Calculated properties

## an isolated pair of neutral Rh and Pd atoms, lowest electronic state found
scalar-relativistic r²SCAN results
HOMO level at 0.35 Å separation: -4.63 eV
HOMO level at 0.4 Å separation: -4.32 eV
HOMO level at 0.45 Å separation: -4.37 eV
HOMO level at 0.5 Å separation: -4.80 eV
HOMO level at 0.6 Å separation: -4.70 eV
HOMO level at 0.7 Å separation: -4.60 eV

## polar orthorhombic Hf0.5Zr0.5O2 (space group 29) with cation-site Ca at 3.12% and compensating O vacancies on 1.56% of the O sublattice, (001) layer under equibiaxial strain of -1%, one Zr16Hf15CaO63 special quasi-random cell, domain-wall-free switching with interchange of spacer and polar sublayers
DFT (PBEsol) results
remark: not checked against measurements
energy barrier for polarization reversal: 54.7 meV per formula unit
energy of the switched state relative to the initial state, with the dopant sites unchanged: 20.5 meV per formula unit
half of the polarisation reversal 2P_s along the c-axis: 52.8 μC/cm²

## TiBr4/purge/Al(CH3)3/purge thermal ALD cycle for TiAl on γ-TiAl(110) (Al-terminated), doses: 10 Pa for 2 s then 100 Pa for 10 s, with 5 s purges
a mean-field microkinetic model on RPBE//rev-vdW-DF2 (worse than guessing on published processes) results
remark: this model missed its lab check; saturation is unsure, as dense layers rebuild the surface; etching, with solid C favoured; that may be false, as this functional puts deposition too far uphill; the amount may depend on the film's assumed reach; the co-reactant alone keeps depositing its own metal; etching may be this functional's error
net Al deposition per ALD cycle at 300 °C: -7.5 atoms/nm²
net Ti deposition per ALD cycle at 300 °C: -7.5 atoms/nm²
net Al deposition per ALD cycle at 400 °C: -7.5 atoms/nm²
net Ti deposition per ALD cycle at 400 °C: -7.5 atoms/nm²

## Σ83 (119)[1-10] symmetric tilt grain boundary in rock-salt TiC
DFT (PBEsol) results
remark: not checked against measurements; a lower structure may exist
work of separation: 2.56 J/m2

## amorphous InGaZnO_x (In/Ga/Zn molar ratio 2/1/2), O atom (of a hydroxyl; neighbours Zn at 1.94 Å (which has 4 O), In at 2.06 Å (5 O); H at 0.979 Å; 0.98 Å from the defect) at interstitial H (charge +1; as a hydroxyl; nearest metals Zn at 2.5 Å, Zn at 2.5 Å, Zn at 2.5 Å, In at 2.6 Å and In at 2.7 Å)
r²SCAN with half a core hole results
remark: such values missed their lab check; a learned potential made the glass; the structure isn't a minimum in HSE06
change in oxygen K-edge X-ray absorption onset energy from that of the same atom without the defect: 1.36 eV
O K-edge absorption centroid shift relative to the same atom without the defect: 1.49 eV

## CpH adsorbed on Mo/Si-terminated tetragonal MoSi2(110)
r²SCAN+rVV10//rev-vdW-DF2 results
remark: the same calculation in rev-vdW-DF2 missed its lab check
binding energy to the surface (negative if bound): -1.93 eV
formation energy relative to CH4(g) and H2(g): 4.84 eV

## gas-phase EI fragmentation GeBr3I + e⁻ → [GeBr2I]⁺ + Br + 2e⁻
CCSD(T)//ωB97X-D3(BJ) results
remark: not checked against measurements
0 K thermochemical limit for the reaction: 10.89 eV

## amorphous In-Ga-Zn oxide (In:Ga:Zn = 5:1:3), O vacancy (charge +1; the missing O was bonded to 4 In; nearest metals In at 2.0 Å, In at 2.0 Å, In at 2.3 Å, In at 3.6 Å and In at 3.7 Å)
HSE06 hybrid DFT results
remark: not checked against measurements; a learned potential made the glass; it may ionize in a larger cell
energy above the average of the two neighbouring charge states (positive values indicate a form that is never stable): 0.84 eV

## antipolar o-Hf0.5Zr0.5O2 (100) film (Pbca, freestanding, 6 cation layers thick), indexed on a 10.0 × 5.2 × 5.1 Å cell, Hf and Zr in alternate planes, in-plane lattice relaxed, with areas as cut, bare
r²SCAN+rVV10 results
remark: not checked against measurements
lower principal in-plane strain from the bulk's lattice (positive if tensile): -0.52 %
higher principal in-plane strain from the bulk's lattice (positive if tensile): 1.17 %
energy gained by relaxing the in-plane lattice: 4.5 meV per cation

## NH2/NH-terminated amorphous Si3N4 (4.3 NH2/nm², 4.3 NH/nm²), reaction N-H* + GeCl4 → N-GeCl3* + HCl, in-plane cell area 1.16 nm², pressure of the gas 10 Pa
transition-state theory on r²SCAN+rVV10 results
remark: this method missed its lab check on sticking probabilities; includes a surface proton's move; its edge-sharing tetrahedra may be unusually reactive; one patch of a glass that a learned potential made; the adsorbed by-product has given its proton to another atom; the slab has a lower form
log10 of the site-normalised net rate (s⁻¹) at 150 °C, parallel reactions not considered: 2.7
log10 of the site-normalised net rate (s⁻¹) at 250 °C, parallel reactions not considered: 2.0
log10 of the site-normalised net rate (s⁻¹) at 350 °C, parallel reactions not considered: 1.5
log10 of the site-normalised net rate (s⁻¹) at 450 °C, parallel reactions not considered: 1.2

## wurtzite CoO(0001) with 5.7 bridging OH per nm² (a model of native cobalt oxide), reaction O-H* + Ru(tmm)(CO)3 → O-Ru(CO)3(tmm·H)* (Ru(tmm)(CO)3 = tricarbonyl(trimethylenemethane)ruthenium) at a full inhibitor layer of acetylacetone (enol) (bound by Hacac + OH* → C5H7O2* + H2O; 2.8 per nm²), less one molecule per cell,, in-plane cell area 1.40 nm², pressure of the gas 10 Pa
transition-state theory on rev-vdW-DF2//r²SCAN+rVV10 results
remark: not checked against measurements; from a constrained structure, not a true saddle; other bonds change too; the true top may be higher; this method nearly closes the oxide's gap; with estimated vibrations
log10 of the site-normalised net rate (s⁻¹) at 150 °C, parallel reactions not considered: -15.5
log10 of the site-normalised net rate (s⁻¹) at 250 °C, parallel reactions not considered: -12.7
log10 of the site-normalised net rate (s⁻¹) at 350 °C, parallel reactions not considered: -11.1

## surface-bound SiH3 on the (321) facet of molybdenum, in-plane cell area 1.11 nm²
optB88-vdW//rev-vdW-DF2 results
remark: at best metastable in rev-vdW-DF2
E_form per adsorbate (mean, 3.6 nm⁻², reference states SiH4(g), H2(g)): -2.12 eV
E_form per adsorbate (mean, 4.5 nm⁻², reference states SiH4(g), H2(g)): -2.05 eV
E_form per adsorbate (mean, 5.4 nm⁻², reference states SiH4(g), H2(g)): -1.99 eV
E_form per adsorbate (mean, 6.3 nm⁻², reference states SiH4(g), H2(g)): -1.89 eV

## Si–O bond cleavage in SiF3-OSiH3 (a cluster model of SiO2) by H2F3⁻ in aqueous solution, 3 additional explicit water molecules, 1 M etchant, associative mechanism
PBE0-D3(BJ)/SMD//B3LYP-D4 results
remark: this method missed its lab check; the change with temperature is unreliable
log10 of the Eyring rate constant per bond (s⁻¹) at 80 °C and 1 M etchant: 6.5

## P substituting for Ti at the coherent interface of C54 TiSi2(001) with O-terminated α-quartz SiO2(0001), one solute atom per 0.59 nm², matched at 1:1 surface cells, rotated by 0.1°, SiO2 strained by -2.9% and -3.4%, with a the shortest axis and c the longest
DFT (PBEsol) results
remark: not checked against measurements; an idealized interface, with no sites tried inside the SiO2; the solute relaxes over 1 Å off that site
solute segregation energy to the energetically preferred site from a substitutional site in bulk TiSi2 (negative if bound): -2.10 eV

## V2B3 (Cmcm)
RPBE//rev-vdW-DF2 results
remark: not checked against measurements
ΔfH at T = 298 K within the harmonic approximation: -0.791 eV/atom

## polar orthorhombic ZrO2 (space group 29) with cation-site Fe at 6.25% and compensating O vacancies on 1.56% of the O sublattice, zero stress, one Zr30Fe2O63 special quasirandom structure (SQS)
r²SCAN+rVV10 results
mean static dielectric constant at fixed strain: 26.6
static dielectric constant along the long a axis at fixed strain: 21.9
static dielectric tensor component ε22 at constant strain: 27.3
low-frequency dielectric constant along [001], the polar axis, at constant strain: 30.6

## Si3Ge (P-4m2) with Bi on 4.17% of the Si sites (1.5×10²¹ cm⁻³), ordered alloy, periodic array of neutral dopants, site beside 2 Si and 2 Ge, at the undoped r2SCAN lattice, site symmetry mm2, no spin-orbit coupling
r2SCAN meta-GGA results
remark: not checked against measurements; another form is close in energy, and other methods may prefer it
Fermi velocity relative to that of the undoped band, corrected for supercell zone folding: 0.97
unfolded-band spectral weight at kF: 86 %
Bi-projected weight of the band at EF: 8.7 %
contribution of the replaced host atom to the band at the Fermi surface before doping: 3.0 %

## the gas-phase reaction MoCl5 + Si(OCH3)(OSiH3)3 → Mo(OSi(OSiH3)3)Cl4 + CH3Cl, second reactant: a molecular model of a methoxy group; surface modeled: silica
r²SCAN-D4//ωB97X-D3(BJ) results
remark: not checked against measurements
H(products) − H(reactants) at 298 K: -61.5 kJ mol⁻¹

## gas-phase oxidative addition Rh(acac) + N2H4 → Rh(acac)(NH2)2, acac: acetylacetonate
ωB97M-V//ωB97X-D3(BJ) results
remark: this method missed its lab check on activation energies; a ground state's spin is unsure
ΔH‡ (298 K, triplet path, vs. separated reactants): 20.1 kJ mol⁻¹

## CH3 on Ti5Si3(0001) with mixed Si/Ti termination, in-plane cell area 1.44 nm²
rev-vdW-DF2 results
remark: not checked against measurements; the surface itself rearranges
average E_ads at 11.8 adsorbates/nm², negative for exothermic adsorption: -1.53 eV

## aluminum (Al) (Fm-3m), [210] tensile deformation with full transverse and shear relaxation
r2SCAN meta-GGA results
remark: this method missed its lab check
ideal tensile strength σ_ideal at the first Cauchy stress maximum: 6.97 GPa
ideal strength to Young's modulus ratio: 0.063

## 3C-silicon carbide, Na_i center, q = +1, n_def = 1 × 10²⁰ cm⁻³, no scattering by free carriers
r²SCAN + T-matrix and Boltzmann transport results
remark: this method missed its lab check on dopants that give free carriers; the defect's scattering is probably a little low
average phonon-defect scattering rate at 2 THz due to force-constant changes only: 0.10 ns⁻¹
average phonon-defect scattering rate at 3 THz due to force-constant changes only: 0.58 ns⁻¹
average phonon-defect scattering rate at 4 THz due to force-constant changes only: 2.1 ns⁻¹
average phonon-defect scattering rate at 6 THz due to force-constant changes only: 13 ns⁻¹
average phonon-defect scattering rate at 8 THz due to force-constant changes only: 59 ns⁻¹
average phonon-defect scattering rate at 12 THz due to force-constant changes only: 180 ns⁻¹

## Lu6MoSb2 (P-62m), r2SCAN structure
HSE06 + Boltzmann transport with a constant mean free path results
remark: the same calculation in r2SCAN missed its lab check; without dispersion, so weakly bound layers or chains may lie too far apart; so anisotropic that a polycrystal's value can lie far from the mean
apparent carrier density 1/(e·abs(⟨RH⟩)) at 295 K: 0.131 ×10²² cm⁻³
μ_Hall/ℓ (T = 295 K, MFP ℓ in nm): 3.45 cm²/(V s)

## Cu/Cu(100), single adatom at a close-packed step with alternating Cu and Zn edge atoms
transition-state theory on PBEsol with r²SCAN+rVV10's prefactor results
remark: the same calculation in r2SCAN+rVV10 missed its lab check on barriers; the added element's arrangement is assumed
jump rate per path over the step edge to the lower terrace at 25 °C: 0.0059 s⁻¹
jump rate per path over the step edge to the lower terrace at 100 °C: 5.6 s⁻¹
jump rate per path over the step edge to the lower terrace at 250 °C: 14000 s⁻¹
jump rate per path over the step edge to the lower terrace at 400 °C: 1.1e+06 s⁻¹

## AlH3F* → AlH2F* + H* on Ru(0001)
harmonic transition-state theory on rev-vdW-DF2 results
remark: this method missed its lab check on barriers
log10 of the forward rate coefficient in s⁻¹ at 200 °C: 12.9
log10 of the forward rate coefficient in s⁻¹ at 300 °C: 13.0
log10 of the forward rate coefficient in s⁻¹ at 400 °C: 13.1
log10 of the reverse rate constant in s⁻¹ at 300 °C, per site at unit coverages: 12.9

## reaction 1/2 Ni2Si(s) + Si2Cl6(g) → NiSi(s) + 3/2 SiCl4(g)
rev-vdW-DF2 results
remark: not checked against measurements
ΔE_rxn (electronic): -0.29 eV
Gibbs free energy change at 200 °C for gaseous reactants and products each at 1 bar: -0.54 eV
Gibbs free energy change at 300 °C for gaseous reactants and products each at 1 bar: -0.58 eV
Gibbs free energy change at 400 °C for gaseous reactants and products each at 1 bar: -0.63 eV

## (0001)-oriented wurtzite AlN between short-circuited titanium-terminated TiN(111) electrodes, single-domain film of 12 cation layers, sharp interfaces, rocksalt TiN electrodes strained to the film lattice
PBEsol on r²SCAN+rVV10 geometries results
remark: not checked against measurements; sensitive to spin
electric field across the film thickness (negative when opposing the polarisation): 1.0 MV/cm

## the reaction cyclo[CCCCHCHCH]* → CCHCHCHCC* on Al-terminated Al3Ti(110)
harmonic transition-state theory on rev-vdW-DF2 results
remark: this method missed its lab check on barriers; the saddle has no imaginary mode on a rigid slab
log10 of the forward rate coefficient in s⁻¹ at 200 °C: 0.6
log10 of the forward rate coefficient in s⁻¹ at 300 °C: 2.8
log10 of the forward rate coefficient in s⁻¹ at 400 °C: 4.3
decadic logarithm of the backward rate coefficient in s⁻¹ at 300 °C: 7.3

## amorphous Al2O3 surface with an OH density of 7.2 nm⁻², inhibitor layer of ethanol (bound by EtOH + OH* → C2H5O* + H2O), A = 1.11 nm² per cell
r²SCAN+rVV10 results
remark: this method missed its lab check on layers' densities and losses; one patch of a glass that a learned potential made; the slab has a lower form
reaction energy per newly adsorbed molecule as the surface density rises from 5.4 to 6.3 molecules/nm²: 0.41 eV

## amorphous TiO2 network, reaction Ti-O + NH3 → Ti-NH2 + H-O of one molecule with one Ti-O bond, a single typical 1.82 Å bond between the attacked Ti (bound to 5 O) and the leaving O (bound to 2 Ti, bond angle 146°)
transition-state theory on r²SCAN+rVV10 results
remark: not checked against measurements; a learned potential made the glass; other bonds change too; the search is unsure in glasses with a metal; the attacked bond doesn't fully break; no tunnelling or back reaction
log10 of the first-order rate constant in s⁻¹ at 400 °C for a molecule adjacent to the bond: 5.6
decadic logarithm of the rate in s⁻¹, normalised per bond, with the dissolved molecules in equilibrium with 1 bar of gas at 400 °C: -11.9
log10 of the first-order rate constant in s⁻¹ at 900 °C for a molecule adjacent to the bond: 8.7
decadic logarithm of the rate in s⁻¹, normalised per bond, with the dissolved molecules in equilibrium with 1 bar of gas at 900 °C: -4.9

## aqueous cleavage of the Ge-Ge bond of Ge(GeH3)(OH)2-GeH3 (a cluster model of germanium) by HF with HCl, 3 extra explicit H2O, [preassociated etchant] = 1 M, associative mechanism
PBE0-D3(BJ)/SMD//B3LYP-D4 results
remark: this method missed its lab check; ωB97M-V's barriers for Ge and SiGe are far above those from measured etch rates
ΔG‡(25 °C, largest rise from reactants or any earlier minimum): 138.4 kJ mol⁻¹
log₁₀(k_TST/s⁻¹) per bond (25 °C, [preassociated etchant] = 1 M): -11.4

## CuInP2S6-type monolayer of CuInP2S6 in its polar form, the polar form is taken with its dipole pointing up, in an applied vertical field D/ε0, positive upward, atoms held fixed, steps are vacuum above minus below, without the applied field's own drop
r²SCAN+rVV10 results
remark: not checked against measurements
dipole potential step at E_ext = -2 V/nm: -532.8 mV
dipole potential step at E_ext = -1 V/nm: -24.0 mV
dipole potential step at E_ext = -0.4 V/nm: 281.2 mV
dipole potential step at E_ext = 0 V/nm: 484.8 mV
dipole potential step at E_ext = 0.4 V/nm: 688.1 mV
dipole potential step at E_ext = 1 V/nm: 993.2 mV